Calculated properties

bare TiN(100), reaction [C4H10O3P]* + Ru(PhEt)(Et-chd) → [C4H10O3P]Ru(PhEt)* + Et-chd (Ru(PhEt)(Et-chd) = (1-ethyl-1,4-cyclohexadiene)(ethylbenzene)ruthenium) at a full inhibitor layer of butylphosphonic acid (bound by BuPO3H2 → PC4H10O3* + ½ H2; 5.6 per nm²), less one molecule per cell,, 1.78 nm² cell, gas at 10 Pa
functional: transition-state theory on r2SCAN+rVV10
remark: not checked against measurements; from a constrained structure, not a true saddle; its electronic state is in doubt; the final products' energy is unknown; with estimated vibrations
log10(net TOF / s⁻¹) at 150 °C, without competing reactions: -64.1
log10(net TOF / s⁻¹) at 250 °C, without competing reactions: -52.1
log10(net TOF / s⁻¹) at 350 °C, without competing reactions: -43.9